DFT results

crystal & theory & N(E) within ~0.4 eV of E_F [states/eV per atom] \\
\hline
1T-NbTe2 & rSCAN & 0.560 \\